Calculated properties

crystal	symmetry	system	functional	remark	result
monoclinic ZrO2	P21/c	Cl on O's site next to La on Zr's site, charge -1, spin 1/2, on the O site with 3 Zr at a mean 2.09 Å, about C1 symmetry, nucleus: Zr with 6 O at 2.05 to 2.30 Å and 1 Cl at 2.49 Å, with the most spin	DFT-HSE06	not checked against measurements; the sign means little, as η is near 1	quadrupole coupling eQVzz/h of ⁹¹Zr 37.8 MHz; field-gradient asymmetry η 0.97
HfZrO4	Pc	C on O's site next to W on Hf's site, polar orthorhombic phase, Hf and Zr in alternate (001) planes, charge +1, spin 1/2, on the O site with 2 Hf and 1 Zr at a mean 2.11 Å, about C1 symmetry, nucleus: Zr with 6 O at 2.03 to 2.26 Å and 1 C at 2.36 Å, 2.36 Å from the atom with the most spin	PBEsol on HSE06 geometries	not checked against measurements; this charge is never the stable one	quadrupole coupling eQVzz/h of ⁹¹Zr -26.7 MHz